- Cd$_{2}$ZnSSe$_{2}$ (No. 36), +2.4% uniaxial deformation along [100], cell otherwise fixed: r²SCAN electron effective mass m* 0.12 mₑ
- β-CuCNS (R3m): PBEsol electron effective mass m* 1.37 mₑ
- KSeO4 (P-1), +2.25% uniaxial strain along [100], other dimensions held: r²SCAN electron effective mass m* 1.68 mₑ
- Mg$_{3}$Sn$_{4}$GeO$_{8}$ (No. 6): r2SCAN+rVV10 electron effective mass m* 0.57 mₑ
- WSe$_{2}$ (No. 187), under an applied pressure of 8 GPa: GFN1-xTB (tight binding) electron effective mass m* 0.47 mₑ
- C$_{26}$H$_{18}$Se$_{2}$ (No. 2), under an applied pressure of 4 GPa: HSE06+D3 (remark: doubtful) electron effective mass m* 4.61 mₑ
- YBrClI (No. 2), -1% strain applied along the [010] axis: rVV10 (remark: doubtful) electron effective mass m* 1.24 mₑ
- PbMg$_{2}$O$_{3}$ (No. 71): r²SCAN electron effective mass m* 0.31 mₑ
- AlSn2TaO6 (Fm-3m), on the lattice of ScSn2TaO6: PBEsol electron effective mass m* 0.25 mₑ
- CsKH$_{2}$I$_{4}$ (No. 97): PBEsol (remark: doubtful) electron effective mass m* 0.31 mₑ
- α-B2O3 (P3121), +3% uniaxial strain along [0001], other dimensions held: r²SCAN electron effective mass m* 1.56 mₑ
- Cd$_{3}$HgTe$_{4}$ (No. 42), +0.75% strain applied along the [110] axis: r²SCAN electron effective mass m* 0.06 mₑ
- CaAg$_{2}$C$_{2}$O$_{6}$ (No. 147): LDA electron effective mass m* 0.69 mₑ
- C$_{8}$O$_{4}$S$_{2}$ (No. 58), cell parameters taken from C$_{8}$O$_{4}$Se$_{2}$: r2SCAN+D4 (remark: doubtful) electron effective mass m* 2.98 mₑ
- InScN$_{2}$ (No. 164): r2SCAN+rVV10 electron effective mass m* 0.19 mₑ
- Bi$_{2}$YS$_{4}$Cl (No. 12), cell parameters taken from Bi$_{2}$InS$_{4}$Cl: PBEsol electron effective mass m* 0.24 mₑ
- SeO$_{2}$Cl$_{2}$ (No. 43), under an applied pressure of 2 GPa: HSE06+D3 electron effective mass m* 0.67 mₑ
- LaAuO2 (Pnnm), +1.5% biaxial strain in the (010) plane: r²SCAN electron effective mass m* 0.44 mₑ
- Bi$_{2}$TeO$_{6}$ (No. 64), under an applied pressure of 9 GPa: r²SCAN electron effective mass m* 0.51 mₑ
- SO$_{2}$ (No. 41): HSE12s electron effective mass m* 2.68 mₑ
- ZnS (No. 186), under an applied pressure of 7.5 GPa: r²SCAN electron effective mass m* 0.21 mₑ [experimental value: ZnS (hexagonal (C6v)) at ambient pressure: electron mass 0.28 m_e (single crystal)]
- PbHg$_{3}$S$_{2}$Se$_{2}$ (No. 25), Amm2 atomic arrangement: LDA electron effective mass m* 0.44 mₑ
- 33R-SiC, (10-10)-plane biaxial strain: +2.4%, cell clamped out of plane: r²SCAN electron effective mass m* 0.48 mₑ [experimental value: unstrained SiC (phase not stated): electron mass 0.6 m_e (mean value)]
- C$_{6}$H$_{16}$Al$_{2}$Cl$_{4}$N$_{2}$ (No. 2), under an applied pressure of 1.5 GPa: LDA electron effective mass m* 0.88 mₑ